[HSE06 ΔSCF on r2SCAN+rVV10 geometries] hydroxylated α-cristobalite SiO₂(101) (single silanols, 4.9 OH/nm²), O atom (in C2H8HfInO3; bonded to H, Hf and In) of the adsorbed product of the step Hf-O-H* + InMe3 → Hf-O-InMe2* + CH4 (earlier: HfCl4 binds at O-H and loses Cl as HCl, then H2O replaces the grafted group's Cl with OH, releasing HCl (three times)), coverage 0.61 per nm² (remark: its lab check passed, but had no case like this; the product may have lower forms): O 1s XPS peak position on a binding-energy scale zeroed at the adsorbate-free surface's vacuum level and calibrated with one measured line = 538.10 eV, O 1s chemical shift referenced to the substrate's own O 1s line = 0.14 eV
[r2SCAN ΔSCF on r2SCAN+rVV10 geometries] clean α-Al₂O₃(0001) surface, surface O atom (bonded to 3 Al, and to Ti of the adsorbate; 0.1 Å below the adsorbate-free surface's top heavy atom; one of 3 alike) beside intact adsorbed Ti(OiPr)4, coverage 0.73 per nm² (remark: its lab check passed, but had no case like this): O 1s XPS peak position on a binding-energy scale zeroed at the adsorbate-free surface's vacuum level and calibrated with one measured line = 535.66 eV, O 1s chemical shift referenced to the substrate's own O 1s line = 0.32 eV, initial-state contribution to the substrate-referenced oxygen 1s binding-energy shift = 0.42 eV, core-hole screening contribution to the O 1s BE shift relative to the substrate signal = -0.10 eV
[PBEsol ΔSCF on r2SCAN+rVV10 geometries] hydroxylated m-HfO₂(-111) slab with 2.3 singly coordinated and 2.3 bridge-bonded OH groups per nm² of surface, surface O atom (bonded to H and Hf, and to Hf of the adsorbate; 0.1 Å above the adsorbate-free surface's top heavy atom) beside the adsorbed product of the step O-H* + HfCl4 → O-HfCl3* + HCl, coverage 0.76 per nm² (remark: its lab check passed, but had no case like this; the product may have lower forms): O 1s XPS peak position on a binding-energy scale zeroed at the adsorbate-free surface's vacuum level and calibrated with one measured line = 537.22 eV, O 1s chemical shift referenced to the substrate's own O 1s line = 1.87 eV
[r2SCAN ΔSCF on r2SCAN+rVV10 geometries] pristine (-111) facet of m-ZrO₂, surface O atom (bonded to 2 Zr, and to Si of the adsorbate; 0.1 Å above the adsorbate-free surface's top heavy atom) beside reacted SiF4 (split into F3Si (on O and Zr) and F (on Zr)), coverage 0.75 per nm² (remark: its lab check passed, but had no case like this; other products may be lower): O 1s XPS peak position on a binding-energy scale zeroed at the adsorbate-free surface's vacuum level and calibrated with one measured line = 537.04 eV, O 1s chemical shift referenced to the substrate's own O 1s line = 1.89 eV, initial-state contribution to the substrate-referenced oxygen 1s binding-energy shift = 0.77 eV, core-hole screening contribution to the O 1s BE shift relative to the substrate signal = 1.12 eV